Calculated properties

Within MS0, ordered ScZrFeSi1.5Ge0.5 (Cm, #8) (remark: doubtful: it includes the strain energy of another functional's geometry) is found to have a formation energy referenced to the C2/m phases of ScZrFeGe2 and ScZrFeSi2 of 13.70 meV atom⁻¹.